Computed values

Within r2SCAN+rVV10 with HSE06 band edges, Ti(0001) on YOF(0001) (rhombohedral oxyfluoride structure) is found to have an electron barrier of 1.89 eV.
monolayer PtSe2 on NbS2 was studied in r2SCAN+rVV10 with HSE06 band edges (remark: this method failed a lab check: a barrier's change between two contacts, against spectra), where its electron barrier equals 1.57 eV and its hole barrier equals 0.167 eV.
Within r2SCAN+rVV10, vanadium(110) bonded to hafnium oxide (110) (polar orthorhombic hafnia structure) is found to have a spacing of 1.24 Å.
Within r2SCAN+rVV10, bilayer CrSbS4 is found to have a normal stiffness of 49.0 GPa/nm, a shear stiffness of 17.7 GPa/nm and a gap between the layers' outermost nuclei of 2.93 Å.
an iridium ditelluride contact to 1L platinum ditelluride was studied in r2SCAN+rVV10 with HSE06 band edges (remark: this method failed a lab check: a barrier's change between two contacts, against spectra), where its electron barrier equals 0.718 eV and its hole barrier equals -0.0667 eV.
Within r2SCAN+rVV10, R-3m PdCoO2(01-12) on P63/mmc Tm(0001) is found to have a work of separation of 4.61 J/m², a shortest distance across of 2.02 Å and a contact potential of 1.54 eV.
Within HSE06 + spin-orbit coupling, Al0.625Ga0.375N/aluminum nitride on a (0001) Al0.625Ga0.375N substrate is found to have an electron barrier from the first layer into the second of 0.625 eV, a calculated first layer's gap of 4.61 eV and a calculated second layer's gap of 5.43 eV.
The (100) face of magnesium hafnium nitride MgHf3N in Pm-3m was studied in r2SCAN meta-GGA, where its surface energy equals 1.7 J/m².
Within r2SCAN meta-GGA, Ru2Si on AlGaSb2(001) is found to have an interface energy of 0.999 J/m².
β-Al0.25In0.5Ga1.25O3/β-Al0.75In0.5Ga0.75O3 on a (−201) β-Al0.75In0.5Ga0.75O3 substrate was studied in a dielectric-dependent hybrid + spin-orbit coupling, where its electron barrier from the first layer into the second equals 0.227 eV, its calculated first layer's gap equals 4.63 eV and its calculated second layer's gap equals 4.96 eV.
Within r2SCAN+rVV10, cubic carbon(100) with a thorium(100) overlayer is found to have a shortest distance across of 2.50 Å and an interface dipole of -1.63 eV.
Within r2SCAN+rVV10 with HSE06 band edges, P63/mmc Hf(10-10) on I41/a HfGeO4(001) (remark: this method failed a lab check: a barrier's change between two metals on one substrate) is found to have an electron barrier of 1.56 eV and a hole barrier of 4.68 eV.
Within r2SCAN+rVV10 with HSE06 band edges, the t-ZrO2(100)/praseodymium niobate (010) heterojunction (remark: 4f levels left out) is found to have a valence offset (film less substrate) of 0.795 eV and a conduction offset (film less substrate) of 1.25 eV.
Within r2SCAN meta-GGA, the scandium aluminum oxide Sc6Al2O in Fm-3m is found to have a bulk modulus of 84 GPa.
Within r2SCAN+rVV10, Pm-3m HoTl(110) on Fm-3m CaF2(111), fit 4 (remark: this method failed a lab check: work of separation) is found to have a work of separation of 0.756 J/m².
Within r2SCAN+rVV10 with HSE06 band edges, the zinc selenide (110)/tin dioxide (110) heterojunction, coincidence cell 2 is found to have a valence offset (film less substrate) of 1.85 eV and a conduction offset (film less substrate) of 1.34 eV.